We ran r2SCAN+rVV10 on the ligand transfer F* + B(CH3)3 → CH3* + BF(CH3)2, which hands CH3 to a top Al atom (originally bonded to 2 O and 2 F) on fluorinated (0001)-oriented alpha-phase Al₂O₃, fluorine areal density 10.2×10¹⁴ cm⁻² (cell area 1.37 nm²) (remark: the starting site has a lower form) and found that its C-Al distance of the newly formed bond in the product is 1.91 Å.